At the PBEsol + Kubo-Greenwood level, randomly placed Ir atoms on Ni sites in NiAl (Pm-3m) (2.8 per 100 lattice sites, or 6% of the Ni sites, atoms at rest, averaged over directions) shows a residual resistivity ρ$_0$ of 10.7 micro-ohm cm and a residual resistivity per unit defect concentration of 3.8 μΩ cm per % of sites.
According to PBEsol + Kubo-Greenwood, randomly placed Ir atoms on Mo sites in Mo (Im-3m) (12.0 per 100 lattice sites, atoms at rest, averaged over directions) has a residual resistivity ρ$_0$ of 39.6 micro-ohm cm and a residual resistivity per unit defect concentration of 3.3 μΩ cm per % of sites.
According to LDA + Kubo-Greenwood on PBEsol geometries, random substitution of aluminum by antimony in cubic ruthenium aluminide (RuAl) (Pm$\bar{3}$m) (c = 25.0/100 per lattice site, or 50% relative to Al sites only, static ions, directional average) (remark: the extrapolation to zero broadening is over 20% unsure) has a residual resistivity ρ$_0$ of 30.4 micro-ohm cm and a residual resistivity per unit defect concentration of 1.2 μΩ cm per % of sites.
At the PBEsol + Kubo-Greenwood level, random substitution of aluminum by indium in tetragonal copper dialuminide (CuAl$_2$) (I4/mcm) (c = 6.2/100 per lattice site, or 9% relative to Al sites only, static ions, directional average) (remark: the extrapolation to zero broadening is over 20% unsure; may be somewhat high, as the method gives the perfect crystal a resistivity too) shows a residual resistivity ρ$_0$ of 2.8 micro-ohm cm and a residual resistivity per unit defect concentration of 0.45 μΩ cm per % of sites.
According to LDA + Kubo-Greenwood on PBEsol geometries, random substitution of rhodium by tungsten in cubic rhodium aluminide (RhAl) (Pm$\bar{3}$m) (c = 6.1/100 per lattice site, or 12% relative to Rh sites only, static ions, directional average) has a residual resistivity ρ$_0$ of 132 micro-ohm cm and a residual resistivity per unit defect concentration of 22 μΩ cm per % of sites.
According to r²SCAN + Kubo-Greenwood on PBEsol geometries, antisite mixing between the sublattices of hexagonal Sc$_2$Al (P6$_3$/mmc) (long-range order parameter S = 0.01, with 1 fully ordered and 0 fully disordered, static lattice, directionally averaged) (remark: not checked against measurements; the lattice partly rebuilt itself on relaxing; a cell changed shape, which a film might not allow) has a residual resistivity ρ$_0$ of 203 micro-ohm cm.
At the PBEsol + Kubo-Greenwood level, random substitution of nickel by cobalt in cubic nickel disilicide (NiSi$_2$) (Fm$\bar{3}$m) (c = 2.9/100 per lattice site, or 9% relative to Ni sites only, static ions, directional average) (remark: over 15% unsure, as the sampled cells differ; the extrapolation to zero broadening is over 20% unsure; may be somewhat high, as the method gives the perfect crystal a resistivity too) shows a residual resistivity ρ$_0$ of 4.8 micro-ohm cm and a residual resistivity per unit defect concentration of 1.7 μΩ cm per % of sites.
At the r²SCAN + Kubo-Greenwood on PBEsol geometries level, random substitution of rhodium by niobium in cubic rhodium (Rh) (Fm$\bar{3}$m) (N$_{defects}$/N$_{sites}$ = 5.8/100, static ions, directional average) shows a residual resistivity ρ$_0$ of 15.1 micro-ohm cm and a residual resistivity per unit defect concentration of 2.6 μΩ cm per % of sites.
According to PBEsol + Kubo-Greenwood, random substitution of iridium by vanadium in cubic iridium (Ir) (Fm$\bar{3}$m) (N$_{defects}$/N$_{sites}$ = 12.0/100, static ions, directional average) (remark: spin-orbit coupling, which is left out, would probably raise it) has a residual resistivity ρ$_0$ of 29.0 micro-ohm cm and a residual resistivity per unit defect concentration of 2.4 μΩ cm per % of sites.
At the PBEsol + Kubo-Greenwood level, random substitution of aluminum by cobalt in cubic cobalt aluminide (CoAl) (Pm$\bar{3}$m) (2.8 defects per 100 total sites or 6% of Al sites, initial moments parallel, no phonons, isotropic average, spin-up and spin-down conductivities summed) (remark: the extrapolation to zero broadening is over 20% unsure; spin mixing could raise it) shows a residual resistivity ρ$_0$ of 65.4 micro-ohm cm and a residual resistivity per unit defect concentration of 23 μΩ cm per % of sites.
According to LDA + Kubo-Greenwood on PBEsol geometries, randomly placed F atoms on Si sites in TiSi (Pnma) (6.2 per 100 lattice sites, or 12% of the Si sites, atoms at rest, averaged over directions) (remark: may be somewhat high, as the method gives the perfect crystal a resistivity too; the host has few or slow carriers, so it may be off severalfold; many defects may have changed form on relaxing) has a residual resistivity ρ$_0$ of 197 micro-ohm cm and a residual resistivity per unit defect concentration of 32 μΩ cm per % of sites.
At the LDA + Kubo-Greenwood on PBEsol geometries level, Ru$_{72}$Si$_{18}$N$_{10}$ in amorphous form (melt-quench model, fixed atomic positions) (remark: the same calculation in r2SCAN missed its lab check on glasses; quenched so fast that a real film may be bonded otherwise; a learned potential made the glass) shows a residual resistivity of 135 micro-ohm cm.
According to LDA + Kubo-Greenwood on PBEsol geometries, random substitution of copper by aluminum in trigonal Cu$_2$Al$_3$ (P$\bar{3}$m1) (c = 6.0/100 per lattice site, or 15% relative to Cu sites only, static ions, directional average) (remark: a cell changed shape, which a film might not allow; it may no longer have this structure) has a residual resistivity ρ$_0$ of 26.2 micro-ohm cm and a residual resistivity per unit defect concentration of 4.4 μΩ cm per % of sites.
According to PBEsol + Kubo-Greenwood, random substitution of nickel by molybdenum in orthorhombic nickel monosilicide (NiSi) (Pnma) (c = 6.2/100 per lattice site, or 12% relative to Ni sites only, static ions, directional average) (remark: a cell changed shape, which a film might not allow) has a residual resistivity ρ$_0$ of 160 micro-ohm cm and a residual resistivity per unit defect concentration of 26 μΩ cm per % of sites.
According to LDA + Kubo-Greenwood on PBEsol geometries, Ru$_{36}$Al$_{54}$C$_{10}$ in amorphous form (melt-quench model, fixed atomic positions) (remark: the same calculation in r2SCAN missed its lab check on glasses; the true value may be far higher, owing to localization; some light atoms bonded to each other; not fully relaxed; a learned potential made the glass) has a residual resistivity of 373 micro-ohm cm.
According to LDA + Kubo-Greenwood on PBEsol geometries, random substitution of zirconium by aluminum in hexagonal Zr$_4$Al$_3$ (P6/mmm) (c = 6.2/100 per lattice site, or 11% relative to Zr sites only, static ions, directional average) has a residual resistivity ρ$_0$ of 104 micro-ohm cm and a residual resistivity per unit defect concentration of 17 μΩ cm per % of sites.
According to LDA + Kubo-Greenwood on PBEsol geometries, random substitution of tungsten by vanadium in cubic tungsten (W) (Im$\bar{3}$m) (N$_{defects}$/N$_{sites}$ = 6.0/100, static ions, directional average) (remark: the extrapolation to zero broadening is over 20% unsure; spin-orbit coupling, which is left out, would probably raise it) has a residual resistivity ρ$_0$ of 0.84 micro-ohm cm and a residual resistivity per unit defect concentration of 0.14 μΩ cm per % of sites.